Calculated properties

MgTeMoO6 (P2_12_12), two-dimensional (2D) nanosheet, 2 layers / r2SCAN / conduction-band effective mass 1.16 m_e
Au3TaSe3S (R3m) / r2SCAN / conduction-band effective mass 0.20 m_e